Computed values

orthorhombic Au11Sc3 (space group Immm, #71)
functional: r²SCAN
reflectance at a wavelength of 450 nm: 45 %
reflectance at a wavelength of 550 nm: 51 %
reflectance at a wavelength of 633 nm: 58 %
reflectance at a wavelength of 650 nm: 59 %

orthorhombic In2MoO8U (space group Cmmm, #65)
functional: r2SCAN+U
energy above the ground-state hull: 57 meV per atom
density: 7.34 g/cm^3

triclinic Er2O14S2Te2Zn (space group P-1, #2)
functional: r²SCAN
bulk modulus K: 54 GPa

triclinic Bi2O21S6 (space group P-1, #2)
functional: r2SCAN shifted to the HSE06 gap + spin-orbit coupling
direct absorption onset at α = 1 μm⁻¹: 4.94 eV
calculated optical absorption onset relative to E_g: 0.05 eV
direct absorption onset at α = 10 μm⁻¹: 5.09 eV
coefficient of direct absorption for 589 nm light: 0.00 per μm
ideal solar conversion efficiency of a 0.5 micron thick PV cell without phonon-assisted absorption: 0.0 %

orthorhombic F3ISn2 (space group C2221, #20)
functional: r²SCAN
elastic tensor component C11: 20.4 GPa
elastic tensor component C12: 6.1 GPa
elastic tensor component C13: 8.9 GPa
elastic tensor component C22: 18.3 GPa
elastic tensor component C23: 12.8 GPa
elastic tensor component C33: 31.4 GPa

monoclinic KO8V4 (space group C2/m, #12)
functional: r2SCAN+U
elastic tensor component C46: 0.1 GPa

rhombohedral Fe6Hf2Ta5 (space group R-3m, #166)
functional: r²SCAN
log-log slope of magnetic moment versus volume: 1.97
B: 172 GPa

monoclinic C2MoTi2 (space group C2/m, #12)
functional: r²SCAN
DOS(E_F): 0.51 per eV per atom

orthorhombic CuNi5Rh6 (space group Immm, #71)
functional: r2SCAN + spin-orbit coupling
magnetocrystalline anisotropy constant: 3.32 MJ/m³
MAE: 0.28 meV per magnetic atom
magnetocrystalline anisotropy field μ₀H_A: 11 T
dimensionless magnetic hardness (κ): 2.67
theoretical limit of the magnetic energy product (BH)_max: 116 kJ/m³
spin magnetization: 0.76 T

orthorhombic Au5La2Pd5 (space group Pmmm, #47)
functional: r²SCAN
orbital-resolved DOS at E_F for La 5d (eV⁻¹ per La atom): 0.47
orbital-resolved DOS at E_F for La 4f (eV⁻¹ per La atom): 0.058
orbital-resolved DOS at E_F for Pd 4d (eV⁻¹ per Pd atom): 0.12
orbital-resolved DOS at E_F for Au 5d (eV⁻¹ per Au atom): 0.069

Zr2CuZn2 (space group C2/m)
functional: r²SCAN
worst-axis ρ_0λ: 22.0 ×10⁻¹⁶ Ω m²
degree of transport spin polarisation: 8 %

monoclinic Cl6CuKMn (space group C2, #5)
functional: r2SCAN+U+rVV10
Curie–Weiss temperature: 18 K